{"formula": "bare Cu(111)", "case": "C atom (bonded to 2 H and 2 C) of intact adsorbed (3-aminopropyl)triethoxysilane, coverage 0.67 per nm²", "xc": "r2SCAN+rVV10", "d_C-H [Å]": 1.10, "lower end of the C–C bond-length range [Å]": 1.51, "upper end of the C–C bond-length range [Å]": 1.53, "z − z(top heavy atom of the adsorbate-free surface) [Å]": 3.2}
{"formula": "amorphous SiO2 bearing 4.1 OH groups per square nanometer", "case": "C atom (in C4H10AlO; bonded to 3 H and Al) of the adsorbed product of the step O-H* + AlMe2(OiPr) → O-AlMe(OiPr)* + CH4, surface concentration Γ = 0.69 nm⁻²", "xc": "r2SCAN+rVV10", "remark": "one small patch, and a learned potential made the glass; the surface is metastable, as it has a lower form; the product may have lower forms", "d_C-H [Å]": 1.09, "d_C-Al [Å]": 1.93, "z − z(top heavy atom of the adsorbate-free surface) [Å]": 2.1}
{"formula": "clean NiSi(010) slab (Miller indices referred to the Pnma cell with b shortest)", "case": "C atom (in C3H10NSi; bonded to 3 H and Si; one of 3 alike) of reacted SiMe3(NHSiMe3) (split into C3H9Si (on Si) and C3H10NSi (on Si)), surface concentration Γ = 0.44 nm⁻²", "xc": "r2SCAN+rVV10", "remark": "the thin slab distorts; the surface is metastable, as it has a lower form; other products may be lower", "d_C-H [Å]": 1.09, "d_C-Si [Å]": 1.87, "z − z(top heavy atom of the adsorbate-free surface) [Å]": 4.6}
{"formula": "HfO2(-111) (monoclinic, hydroxylated, 2.3 terminal OH nm⁻² + 2.3 bridging OH nm⁻²)", "case": "C atom (in C16H40N4Ta; bonded to 3 H and C; one of 9 alike) of reacted Ta(NtBu)(NEt2)3 (turned into C16H40N4Ta (with H from the slab, on O)), surface concentration Γ = 0.57 nm⁻²", "xc": "r2SCAN+rVV10", "remark": "other products may be lower", "d_C-H [Å]": 1.09, "C–C bond length [Å]": 1.52, "z − z(top heavy atom of the adsorbate-free surface) [Å]": 5.2}
{"formula": "silicon (100) surface (2×1) whose dimers each carry one hydrogen atom and one OH group, with all the groups on the same side of the row", "case": "C atom (in a molecule with no bond to the surface; bonded to 3 H and C) of intact adsorbed SiMe3(OEt), surface concentration Γ = 0.85 nm⁻²", "xc": "r2SCAN+rVV10", "remark": "the surface is metastable, as it has a lower form", "d_C-H [Å]": 1.09, "C–C bond length [Å]": 1.51, "z − z(top heavy atom of the adsorbate-free surface) [Å]": 2.7}
{"formula": "germanium (100) surface (2×1) whose dimers each carry one hydrogen atom and one OH group, with all the groups on the same side of the row", "case": "C atom (in C2H6In; bonded to 3 H and In; one of 2 alike) of reacted InMe3 (split into C2H6In (on O) and CH3 (on Ge)), surface concentration Γ = 0.78 nm⁻²", "xc": "r2SCAN+rVV10", "remark": "other products may be lower", "d_C-H [Å]": 1.09, "d_C-In [Å]": 2.14, "z − z(top heavy atom of the adsorbate-free surface) [Å]": 1.5}
{"formula": "pristine (0001) facet of β-phase Si3N4", "case": "C atom (in C6H14NSi; bonded to H, N and 2 C; one of 2 alike) of reacted SiH3(NiPr2) (split into C6H14NSi (on N and Si), H (on Si) and 2 × H (on N)), surface concentration Γ = 0.67 nm⁻²", "xc": "r2SCAN+rVV10", "remark": "the surface is metastable, as it has a lower form; other products may be lower", "d_C-H [Å]": 1.09, "d_C-N [Å]": 1.47, "lower end of the C–C bond-length range [Å]": 1.53, "upper end of the C–C bond-length range [Å]": 1.54, "z − z(top heavy atom of the adsorbate-free surface) [Å]": 2.3}
{"formula": "amorphous InGaZnO4 bearing 6.9 OH groups per square nanometer", "case": "C atom (in C3H7AlO; bonded to 3 H and C; one of 2 alike) of the adsorbed product of the step O-H* + O-AlMe(OiPr)* → (O)2Al(OiPr)* + CH4 (earlier: AlMe2(OiPr) monomer binds at O-H and loses Me as CH4), surface concentration Γ = 0.86 nm⁻²", "xc": "r2SCAN+rVV10", "remark": "one small patch, and a learned potential made the glass; the surface is metastable, as it has a lower form; the product may have lower forms", "d_C-H [Å]": 1.09, "C–C bond length [Å]": 1.51, "z − z(top heavy atom of the adsorbate-free surface) [Å]": 2.2}
{"formula": "OH-terminated m-ZrO2(-111) (4.5 bridging OH nm⁻²)", "case": "C atom (bonded to H and 2 C; one of 5 alike) of intact adsorbed PhSH, surface concentration Γ = 0.75 nm⁻²", "xc": "r2SCAN+rVV10", "remark": "at best metastable, as a reacted form is lower", "d_C-H [Å]": 1.08, "C–C bond length [Å]": 1.39, "z − z(top heavy atom of the adsorbate-free surface) [Å]": 2.2}
{"formula": "bare TiN(100)", "case": "C atom (in C3H8N; bonded to 2 H, N and C) of the adsorbed product of the step Zr(NEtMe)4 → Zr(NEtMe)3* + NEtMe*, coverage 0.86 per nm²", "xc": "r2SCAN+rVV10", "remark": "the product may have lower forms", "d_C-H [Å]": 1.10, "d_C-N [Å]": 1.44, "C–C bond length [Å]": 1.53, "z − z(top heavy atom of the adsorbate-free surface) [Å]": 2.8}
{"formula": "hydroxylated h-La2O3(0001) with 10.0 OH nm⁻²", "case": "C atom (in CHO2; bonded to H and 2 O) of the adsorbed product of the step OH* + HCOOH → O2CH* + H2O, surface concentration Γ = 0.83 nm⁻²", "xc": "r2SCAN+rVV10", "remark": "one of several forms of this termination; the surface is metastable, as it has a lower form; the product may have lower forms", "d_C-H [Å]": 1.11, "smallest bonded C–O distance [Å]": 1.24, "length of the longest carbon–oxygen bond [Å]": 1.27, "z − z(top heavy atom of the adsorbate-free surface) [Å]": 1.1}
{"formula": "bare Al(111)", "case": "C atom (bonded to H and 2 C; one of 2 alike) of intact adsorbed CoCp(CO)2, coverage 0.91 per nm²", "xc": "r2SCAN+rVV10", "remark": "partly dissociated, with a bond stretched by over 18%", "d_C-H [Å]": 1.08, "lower end of the C–C bond-length range [Å]": 1.36, "upper end of the C–C bond-length range [Å]": 1.45, "z − z(top heavy atom of the adsorbate-free surface) [Å]": 3.7}
{"formula": "bare Cu2O(111)", "case": "C atom (bonded to 3 H and Si; one of 2 alike) of intact adsorbed SiMe2(NMe2)2, coverage 0.81 per nm²", "xc": "r2SCAN+rVV10", "remark": "another termination may be more stable; the surface is metastable, as it has a lower form", "d_C-H [Å]": 1.09, "d_C-Si [Å]": 1.85, "z − z(top heavy atom of the adsorbate-free surface) [Å]": 2.9}
{"formula": "clean Pt(111)", "case": "C atom (in C9H15Pt; bonded to 3 H and Pt; 5.7 Å above the adsorbate-free surface's top heavy atom) of the adsorbed product of the step Pt(MeCp)Me3 → C9H15Pt* + H* (Pt(MeCp)Me3 dissociates at a C-H bond of the ring's methyl), surface concentration Γ = 0.94 nm⁻²", "xc": "r2SCAN+rVV10", "remark": "the program warned about the relaxation's electronic state; the product may have lower forms", "d_C-H [Å]": 1.09, "d_C-Pt [Å]": 2.05}
{"formula": "clean GaAs(110) surface", "case": "C atom (bonded to H, O and 2 C) of intact adsorbed iPrOH, surface concentration Γ = 0.74 nm⁻²", "xc": "r2SCAN+rVV10", "d_C-H [Å]": 1.09, "d_C-O [Å]": 1.47, "C–C bond length [Å]": 1.51, "z − z(top heavy atom of the adsorbate-free surface) [Å]": 2.5}
{"formula": "clean GaN(10-10) surface", "case": "C atom (bonded to H, N and 2 C; one of 2 alike) of intact adsorbed SiH3(NiPr2), surface concentration Γ = 1.01 nm⁻²", "xc": "r2SCAN+rVV10", "remark": "at best metastable, as a reacted form is lower", "d_C-H [Å]": 1.09, "d_C-N [Å]": 1.52, "lower end of the C–C bond-length range [Å]": 1.52, "upper end of the C–C bond-length range [Å]": 1.53, "z − z(top heavy atom of the adsorbate-free surface) [Å]": 3.0}
{"formula": "clean Pd(111)", "case": "C atom (bonded to H and 2 C, and to 2 Pd of the surface) of intact adsorbed Ru(EtCp)2, surface concentration Γ = 0.95 nm⁻²", "xc": "r2SCAN+rVV10", "remark": "partly dissociated, with a bond stretched by over 18%", "d_C-H [Å]": 1.11, "lower end of the C–C bond-length range [Å]": 1.46, "upper end of the C–C bond-length range [Å]": 1.47, "shortest C–Pd bond length to the surface [Å]": 2.22, "length of the longest bond from carbon to surface palladium [Å]": 2.45, "z − z(top heavy atom of the adsorbate-free surface) [Å]": 1.9}
{"formula": "bare, distorted (100) surface of cubic TaN", "case": "C atom (bonded to 3 H and C; one of 4 alike) of intact adsorbed Si(OEt)4, surface concentration Γ = 0.65 nm⁻²", "xc": "r2SCAN+rVV10", "remark": "the thin slab distorts; the surface is metastable, as it has a lower form", "d_C-H [Å]": 1.09, "C–C bond length [Å]": 1.51, "z − z(top heavy atom of the adsorbate-free surface) [Å]": 2.8}
{"formula": "hydroxylated MgO(111), with 13.1 bridging OH per nm²", "case": "C atom (in C5H5MgO3; bonded to H and 2 C; C-C 1.36 to 1.50 Å) of the adsorbed product of the step O-Mg(C5H5)* + O3 → O-Mg(C5H5O3)* (earlier: MgCp2 binds at O-H and loses Cp as CpH), coverage 1.09 per nm²", "xc": "r2SCAN+rVV10", "remark": "the product may have lower forms", "d_C-H [Å]": 1.08, "z − z(top heavy atom of the adsorbate-free surface) [Å]": 3.1}
{"formula": "clean AlN(10-10) surface", "case": "C atom (in C6H16NSi; bonded to 3 H and C; C-C 1.53 Å) of reacted SiH3(NiPr2) (split into C6H16NSi (on Al and N) and H (on Al)), surface concentration Γ = 1.08 nm⁻²", "xc": "r2SCAN+rVV10", "remark": "other products may be lower", "d_C-H [Å]": 1.09, "z − z(top heavy atom of the adsorbate-free surface) [Å]": 3.1}
{"formula": "clean Co(0001)", "case": "C atom (bonded to 3 H and S) of intact adsorbed MeSO3H, surface concentration Γ = 1.19 nm⁻²", "xc": "r2SCAN+rVV10", "remark": "at best metastable, as a reacted form is lower", "d_C-H [Å]": 1.09, "d_C-S [Å]": 1.76, "z − z(top heavy atom of the adsorbate-free surface) [Å]": 3.6}
{"formula": "bare non-crystalline Al2O3", "case": "C atom (bonded to 3 H and Ga; one of 2 alike) of intact adsorbed GaMe3, surface concentration Γ = 0.90 nm⁻²", "xc": "r2SCAN+rVV10", "remark": "one small patch, and a learned potential made the glass; partly dissociated, with a bond stretched by over 18%; at best metastable, as a reacted form is lower", "d_C-H [Å]": 1.09, "d_C-Ga [Å]": 1.94, "z − z(top heavy atom of the adsorbate-free surface) [Å]": 2.4}
{"formula": "clean W(110)", "case": "C atom (bonded to H, 2 C and Ru; one of 2 alike) of intact adsorbed tricarbonyl(1,3-cyclohexadiene)ruthenium, surface concentration Γ = 0.88 nm⁻²", "xc": "r2SCAN+rVV10", "remark": "partly dissociated, with a bond stretched by over 18%", "d_C-H [Å]": 1.08, "lower end of the C–C bond-length range [Å]": 1.39, "upper end of the C–C bond-length range [Å]": 1.51, "d_C-Ru [Å]": 2.38, "z − z(top heavy atom of the adsorbate-free surface) [Å]": 3.8}